Simulation summary

r2SCAN+SOC predicts that holes in AlSe (P63/mmc) has a Seebeck coefficient S at T = 600 K and doping concentration 1e+21 cm⁻³ of 61 uV/K.
r2SCAN with HSE06 band edges gives the point defect W_Y in orthorhombic Y₂W₃O₁₂ (optimal growth conditions for forming the defect) (remark: further charges may be stable) an E_form (E_F at midgap) of 1.58 eV.
r2SCAN+SOC gives CuCrVS4 (Imma) a m_orb(Cr) for M ∥ b of -0.018 μ_B and an orbital contribution to the Cr magnetic moment with spins oriented along the c axis of -0.017 μ_B.
r²SCAN gives LaYGaGe (#38) a V/N of 25 Å3/atom.
r²SCAN gives Mg6IrIn2 (Immm) an EFG V_zz (Ir) of -6.67 ×10²¹ V/m², an electric field gradient asymmetry η at the iridium nucleus of 0.06, a magnitude of the Ir quadrupole coupling constant of 132 MHz and a highest ν_NQR(Ir) of 65.8 MHz.
r2SCAN+rVV10 predicts that AuRhTe₄ (#10) has an EFG V_zz (Au) of 26.2 ×10²¹ V/m², an electric field gradient asymmetry η at the gold nucleus of 0.30, a magnitude of the Au quadrupole coupling constant of 347 MHz and a highest ν_NQR(Au) of 176 MHz.
r²SCAN predicts that LaPt₂In₅ (#71) has an EFG V_zz (Pt) of 4.08 ×10²¹ V/m² and an electric field gradient asymmetry η at the platinum nucleus of 0.57.
r²SCAN predicts that Au-197 Moessbauer spectrometry of CaAu₄Ge₂ (#12) has a quadrupolar splitting for Au of -2.40 mm/s, an EFG V_zz (Au) of -22.6 ×10²¹ V/m² and an electric field gradient asymmetry η at the gold nucleus of 0.11.
r2SCAN+SOC predicts that ZrNiRhPt (#47) has an orbital contribution to the Ni magnetic moment with spins oriented along the c axis of 0.010 μ_B and an orbital contribution to the Rh magnetic moment with spins oriented along the c axis of 0.015 μ_B.
r2SCAN with HSE06 band edges predicts that C on N's site in Ba2ZnN2 (I4/mmm) has a classical barrier for nonradiative hole capture in charge state -1 of 0.24 eV.
r²SCAN gives Au-197 Moessbauer spectrometry of BaAu₂In₅ (#12) a quadrupolar splitting for Au of 0.67 mm/s, an EFG V_zz (Au) of 5.77 ×10²¹ V/m² and an electric field gradient asymmetry η at the gold nucleus of 0.80.
r²SCAN gives the point defect V_La⁰ in LaNi₅Sn (#194) (Wyckoff 2c, x = 1/3, y = 2/3, z = 0.25, La-rich growth) an unrelaxed formation energy E_f of 4.88 eV.
r²SCAN gives Ir-193 Moessbauer spectrometry of Na₄Rh₃IrSe₈ (#166) a quadrupolar splitting for Ir of 1.36 mm/s, an EFG V_zz (Ir) of 8.80 ×10²¹ V/m² and an electric field gradient asymmetry η at the iridium nucleus of 0.00.
r2SCAN with HSE06 band edges gives the point defect Mg_In in Cu₂InGaO₄ (#164) (optimal growth conditions for forming the defect) (remark: further charges may be stable) a defect formation energy of the 0 charge state for E_F at the valence band edge of 0.36 eV and a defect formation energy of the -1 charge state for E_F at the valence band edge of 0.87 eV.
r2SCAN with HSE06 band edges gives the point defect Sb_Ge in Ge(SeO₃)₂ (#14) (optimal growth conditions for forming the defect) an E_form (E_F at midgap) of 0.29 eV.
r²SCAN predicts that Nb6AlSn (Pm-3) has a single-crystal elastic constant C11 of 297 GPa, a single-crystal elastic constant C12 of 102 GPa and a single-crystal elastic constant C44 of 47.0 GPa.